At the PBEsol on HSE06 geometries level, an O vacancy with added 2 H (charge +4; 1.0 Å into the amorphous HfO2 from the interface; nearest its centre are O at 1.5 Å, H at 1.6 Å and O at 1.8 Å) in a stack of amorphous InGa3Zn2O8 capped with amorphous HfO2 (remark: atoms' shifts narrowly missed their lab check; one small model of the interface; includes a wider rearrangement of the stack; the passivant doesn't stay bonded at the defect) shows an initial-state In 3d binding energy shift due to the defect, for a single atom 3.6 Å from the defect centre of 0.43 eV, an initial-state Hf 4f binding energy shift due to the defect, for a single atom 3.6 Å from the defect centre of 0.32 eV, an initial-state O 1s binding energy shift due to the defect, for a single atom 3.8 Å from the defect centre of 0.42 eV, an initial-state O 1s binding energy shift due to the defect, for a single atom 3.9 Å from the defect centre of 0.30 eV, an initial-state Ga 2p binding energy shift due to the defect, for a single atom 3.9 Å from the defect centre of 0.58 eV and an initial-state Hf 4f binding energy shift due to the defect, for a single atom 4.2 Å from the defect centre of 0.76 eV.